DFT results

Hf2ZrTaW4Si4 [Aem2], 2 + 2 superlattice by r2SCAN meta-GGA → mean distance from Zr to its 15 nearest neighbours 3.028 Å